{"compound": "intermediate for W-O bond breaking in WO3 wet etching by aqueous F⁻ (cluster model WO2(OH)-OWO2OH)", "system": "2 further explicit waters, etchant at 1 mol/L, a path on which the metal first binds the new group; at this point: with the bond whole and a new group other than water on the metal", "method": "B3LYP-D4/C-PCM", "r(W–O_leaving) [Å]": 1.930, "d(W–F) of the new bond [Å]": 1.932, "entering group–reaction centre–leaving group bond angle [degrees]": 154}
{"compound": "amorphous InGaZnO4 with 6.9 OH per nm²", "system": "band of the O-H stretch of weakly hydrogen-bonded OH bonded to Ga and In (one mode per cell) at the reacting site before the step O-H* + O-Si(SiCl3)Cl2* → (O)2Si(SiCl3)Cl* + HCl (earlier: Si2Cl6 binds at O-H and loses Cl as HCl; SiCl3 = trichlorosilyl), 1.2 nm² cell", "method": "PBEsol", "remark": "not checked against measurements; one small patch, and a learned potential made the glass; rough, from few k-points", "IR intensity per cell summed over both in-plane directions [km/mol]": 470}
{"compound": "initially bare Ru(0001), then modified (added O: 4.0 per nm²)", "system": "recoil ejection of Ru from the surface, kick along the outward normal to the Ru atom, which has 9 Ru-Ru and 1 Ru-O bonds to the surface and lies 1.13 Å below the highest atom, 0.76 nm² cell at 0 K, one trajectory after a recoil of 9.804 eV", "method": "r2SCAN molecular dynamics", "peak restoring force on Ru [eV/Å]": 4.05, "vertical distance risen by Ru at the point of strongest force [Å]": 0.49, "emission angle with respect to the normal at the moment the ruthenium escapes the surface [degrees]": 18, "in-plane Ek of the Ru recoil as it escapes the surface [eV]": 0.08, "substrate kinetic energy as the ruthenium atom escapes from the surface [eV]": 0.42, "maximum displacement magnitude among slab atoms when the Ru recoil has just cleared the surface [Å]": 0.21}
{"compound": "reaction Al(iPr-amd)(CH3)2* → Al(iPr-amd)(CH3)* + CH3* on Al-terminated Ni2Al3(10-11)", "system": "iPr-amd: N,N'-diisopropylacetamidinate", "method": "r2SCAN+rVV10//rev-vdW-DF2", "remark": "this method puts whole depositions too far uphill", "reaction energy E_rxn, non-interacting separate adsorbates [eV]": -0.88}